Computed values

Calculations on a neutral vacant Au site in Zn₃AuBa₂ (No. 69) (pure-element reservoirs, 36-atom supercell) with BEEF-vdW (remark: doubtful: it includes the strain energy of another functional's geometry) yield a formation energy of 1.70 eV.
Calculations on Nb-site vanadium in InNb₃ (No. 223) (1 of 24 replaced) with r²SCAN yield a density of states within about 0.4 eV of the Fermi level of 1.260 states/eV per atom.
Calculations on PdAg₃Pt₈Ge₄ (No. 8) with r²SCAN yield a density of states within about 0.4 eV of the Fermi level of 0.349 states/eV per atom and an energy of mixing from Pt2PdGe and Pt2AgGe in the C2/m structure of 2.380 meV/atom.
With HISS+SOC, we obtain for KCsO (No. 12) a calculated band gap of 2.19 eV.
Calculations on a neutral vacant Sn site (site 1 of 2) in PtSn₄Se₁₀ (No. 164) (45-atom supercell) with r²SCAN+rVV10 (remark: doubtful: the cell's symmetry or starting geometry may have kept it from a lower structure) yield a calculated gap between filled and empty levels of 0.000 eV.
With PET-OMat-S (machine-learned potential), we obtain for the (100) surface of CsPbBr3 (Cmcm) (6.7 Å film) a surface energy of 0.17 J/m2.
Calculations on a neutral Al vacancy (site 1 of 3) in CoPtNi3Al3 (Pm) (24-atom cell) with HSE06 yield a density of states within about 0.4 eV of the Fermi level of 0.406 states/eV per atom.
Calculations on the (110) W₂TaTi surface (No. 216) (11.2-Å-thick slab) with r²SCAN yield a density of states within about 0.2 eV of the Fermi level of 1.121 states/eV per atom.
Calculations on Sc substituting for Hf (site 2 of 2) in Sr3CaHf4O12 (Pm) (1 in 8) with r²SCAN yield a net spin moment of the cell of 0.998 μB and a largest spin moment on one atom of 0.129 μB.
Calculations on Mg-site Cu (next to 4 Ir, 4 Mg and 3 Si) in ZnIr₂Mg₃Si₂ (No. 156) (1 of 12 replaced) with mBEEF (remark: doubtful: it includes the strain energy of another functional's geometry) yield a substitution energy of 0.50 eV.
Calculations on Au substituting for Pt in Ca2RhPt3 (R-3m) (1 in 12) with r²SCAN yield a lattice constant a of 5.403 Å, a lattice constant c of 13.16 Å, a mean distance from the doped site to its 6 nearest neighbours of 2.727 Å and a change in volume per atom of 0.775 %.
Calculations on the (10-10) surface of Ni3Au2CuSn6 (P-3m1) (3.5 Å film) with r²SCAN yield a work function of 4.50 eV.